[DFT-r2SCAN] SrCaGa (Pnma): net spin moment = 0.31 μB per atom
[DFT-r2SCAN] Ba₃AgZn (C2/m): net spin moment = 0.02 μB per atom
[DFT-r2SCAN] cobalt metal (Co) (Im3̄m): net spin moment = 1.92 μB per atom [lab value: saturation moment per atom = 1.41 μB (bcc)]
[DFT-r2SCAN] Sc2CuIn3 (Pmm2): net spin moment = 0.02 μB per atom
[DFT-r2SCAN] Mn₃Am₂Sb₄S₁₂ (C2/m): net spin moment = 0.00 μB per atom
[DFT-r2SCAN] MnNi₉Ge₂ (P4/mmm): net spin moment = 0.58 μB per atom
[r2SCAN+rVV10] K₃AgMg₂Cl₉ (C2/m): net spin moment = 0.00 μB per atom
[DFT-r2SCAN] FeIrP (F4̄3m): net spin moment = 0.00 μB per atom
[DFT-r2SCAN] La₃Co₂B₂N₃ (I4/mmm): net spin moment = 0.00 μB per atom
[DFT-r2SCAN] MgTaMn₄ (F4̄3m): net spin moment = 0.00 μB per atom
[DFT-r2SCAN] Fe₁₁Co₅ (P4/mmm): net spin moment = 2.42 μB per atom
[DFT-r2SCAN] NaRh₂(P₂O₇)₂ (P1̄): net spin moment = 0.05 μB per atom
[DFT-r2SCAN] marcasite lithium superoxide (Pnnm): net spin moment = 0.00 μB per atom
[DFT-r2SCAN] Y₂PdSi₂ (C2/m): net spin moment = 0.12 μB per atom
[DFT-r2SCAN] iridium dioxide (IrO₂) (Pa3̄): net spin moment = 0.21 μB per atom
[DFT-r2SCAN] LaFeCN (P4/nmm): net spin moment = 0.48 μB per atom